Calculated properties

crystal	space group	system	method	remark	result
In2Ga4P3As3	P1	-	DFT-PBEsol	-	formation energy -0.29 eV/atom
Ca2CuO3	Immm	(001) facet, thickness t = 12.0 Å	DFT (LDA)	doubtful	density of states within about 0.2 eV of the Fermi level 0.107 states/eV per atom